At the PBEsol level, the (10-11) surface of Fe3GaAl [R-3m] (12.5 Å film) shows a mean distance to the nearest neighbour of 2.410 Å, a distance between the film's outermost nuclei of 11.45 Å and a shortest distance between two atoms of 2.308 Å. According to optB88-vdW, a tin-for-indium substitution in AlInZrHf [P4mm] (1 in 8) has a density of states within about 0.4 eV of the Fermi level of 0.666 states/eV per atom. According to r2SCAN, a neutral Ba vacancy (next to 1 I and 10 P) in Ba2P7I [P21/m] (40-atom cell) has a mean outward shift of the defect site's first shell of neighbours of -0.011 Å and a largest shift of a host atom of 0.172 Å. According to HISS, the (010) surface of monoclinic FeAsO4 [P21/c] (12.2 Å film) (remark: not the ground state) has an ionization potential of 9.32 eV. According to r2SCAN, a silver-for-tungsten substitution in beta-tungsten monoboride [Cmcm] (1 in 14) has a substitution energy of 3.22 eV. At the MACE-MPA-0 (machine-learned potential) level, Nb$_2$Zr$_2$C$_3$ [R$\bar{3}$m] shows a lowest optical phonon at the zone centre (negative if imaginary) of 87.74 cm⁻¹. According to AM05, the (100) surface of Ru$_3$W [I4/mmm] (9.5 Å film) has a work function of 4.31 eV. According to rev-vdW-DF2, a neutral missing tellurium atom (site 4 of 4) in InSb$_4$Te$_7$ [P$\bar{3}$m1] (36-atom cell, from the pure elements) has a formation energy of 1.25 eV. At the PBEsol level, V substituting for Ga in TlSe-type InGaTe2 [I4/mcm] (1 in 8) shows a net spin moment of the cell of 2 μB and a largest spin moment on one atom of 1.891 μB. At the r2SCAN+SOC level, a neutral Ag interstitial in Sr2AgZn [P4/mmm] (32-atom cell, from the pure elements) (remark: doubtful: it includes the strain energy of another functional's geometry) shows a formation energy of 0.70 eV. According to PBEsol, Sc substituting for Ti (next to 3 In, 8 Pd and 3 Ti) in Ti2Pd3In [P-3m1] (1 in 12) has a density of states within about 0.4 eV of the Fermi level of 0.927 states/eV per atom. According to HISS, a silver-for-zinc substitution in GaZn$_2$La$_3$ [P4/mmm] (1 in 8) has a density of states within about 0.4 eV of the Fermi level of 0.715 states/eV per atom. At the WC level, BiCa$_4$Te$_2$Br [Cccm] shows a hole mass (harmonic mean over directions) of 0.236 m_e. At the MS-B86bl level, the (010) surface of SnSeTe [Pnma] (6.0 Å film) (remark: doubtful: it includes the strain energy of another functional's geometry) shows a surface energy of 0.21 J/m2. At the LDA level, A15 W$_3$Si shows a density of states within about 0.4 eV of the Fermi level of 0.425 states/eV per atom. At the MACE-MPA-0 (machine-learned potential) level, GaAl$_3$Ni$_2$Y$_2$ [Cm] shows a shear modulus (Hill average) of 50.65 GPa, a Young's modulus (Hill average) of 125.8 GPa, a highest zone-centre vibration of the computed cell of 331.0 cm⁻¹, an energy of mixing from YNiGa2 and YNiAl2 in the Cmcm structure of 1.432 meV/atom, a Poisson's ratio (Hill average) of 0.242 and a longitudinal speed of sound in a polycrystal of 5.331 km/s. At the r2SCAN level, the (100) surface of MnRbP [P4/nmm] (13.4 Å film) shows a largest spin moment on one atom of 2.980 μB. According to r2SCAN+D3(BJ), a neutral missing lanthanum atom in CuIr$_4$La$_2$As$_3$ [P$\bar{4}$m2] (30-atom cell) has a density of states within about 0.4 eV of the Fermi level of 0.423 states/eV per atom. According to WC, Pd$_4$Ni$_4$PtFeMn$_2$ [P1] has a magnetic moment of 1.23 μB/atom. According to PBEsol, ScRh2CoB [P4/mmm] has a density of states within about 0.4 eV of the Fermi level of 0.551 states/eV per atom, a spin polarisation near the Fermi level of -40.98 % and a largest spin moment on one atom of 0.797 μB. According to r2SCAN, rutile hafnium dioxide [P4$_2$/mnm] has a lattice constant a of 4.816 Å, a lattice constant c of 3.206 Å, a density of 9.398 g/cm³, a mean distance to the nearest neighbour of 2.078 Å and a mean distance from Hf to its 6 nearest neighbours of 2.080 Å. Experimentally, HfO2 (phase not stated) has a density of 10.2 g/cm³. According to HSE06, the (10$\bar{1}$1) surface of Cu$_2$Ir$_3$ [R$\bar{3}$m] (6.9 Å film) (remark: doubtful: it includes the strain energy of another functional's geometry) has a surface energy of 2.48 J/m2. At the PBEsol level, a neutral missing barium atom in Pt$_8$Ba$_2$As [Cm] (33-atom cell, from the pure elements) shows a formation energy of 4.85 eV. According to r2SCAN, the (001) surface of Ti6CoCu5 [C2/m] (18.9 Å film) (remark: doubtful) has a surface energy of 1.85 J/m2.